* TaTe$_{6}$Zr$_{2}$ (space group P-3m1): r2SCAN+rVV10 volume 29.5 Å³ per atom
* Au$_{2}$F$_{8}$Mg (space group C2/m): r2SCAN+D3(BJ) lowest optical phonon at the zone centre (negative if imaginary) 18.52 cm⁻¹
* Mg2Pb2SnS5 (space group R3m): r2SCANh computed band gap 0.91 eV
* AlN$_{3}$PSb$_{3}$ (space group P3m1): DFT-r2SCAN (remark: doubtful: two programs disagree under PBEsol) volume 21.0 Å³ per atom
* Al$_{2}$GaInP$_{4}$ (space group P-42m), +0.8% uniaxial deformation along [001]: DD-r2SCANH computed smallest direct gap 2.387 eV
* Ca$_{2}$P$_{4}$SrZn$_{2}$ (space group C2/m): r2SCAN50 (remark: doubtful: it includes the strain energy of another functional's geometry) energy of mixing from Sr3Zn2P4 and Ca3Zn2P4 in the C2/m structure 26.39 meV/atom
* AgCaO$_{2}$ (space group C2/m): DFT-r2SCAN energy of formation -1.74 eV per atom
* GeNbTi (space group P-62m): optB88-vdW energy of formation -0.53 eV per atom
* CaZnGe (space group F-43m): HSE12 computed band gap 0.00 eV
* PdSi$_{2}$ (space group I4/mcm): DFT-PBEsol lowest optical phonon at the zone centre (negative if imaginary) 75.58 cm⁻¹
* Mn2As3P5 (space group P1): PET-OMat-S (machine-learned potential) volume 15.9 Å³ per atom
* BIn$_{2}$NP$_{2}$ (space group Cm), -2.25% strain along the [001] axis, no transverse cell relaxation: HISS computed smallest direct gap 1.290 eV, energy relative to the unstrained cell 5.417 meV/atom, uniaxial stress, positive in tension -4.698 GPa
* CaCu (space group Cmcm): BEEF-vdW density of states within about 0.2 eV of the Fermi level 0.579 states/eV per atom, mean Fermi velocity 5.232 10⁵ m/s
* As$_{4}$CdMgSi$_{2}$ (space group I-4), -2.4% uniaxial deformation along [110]: PBE0-1/3 computed smallest direct gap 3.055 eV
* CdH$_{6}$IrRb (space group F-43m): DFT-r2SCAN (remark: without LO-TO splitting) top optical phonon 2052 cm⁻¹
* CuMoNi$_{2}$ (space group I4/mmm): TM volume 11.8 Å³ per atom